compound & system & method & remark & energy of formation from the perovskites, 0.75 SrTiO$_{3}$ + 0.25 BaZrO$_{3}$ [meV per formula unit] \\
\hline
(111) superlattice composed of the perovskites SrTiO$_{3}$ and BaZrO$_{3}$ & 3/1 cation-layer stacking, stress-free & DFT-LDA & not checked against measurements & 114.5 \\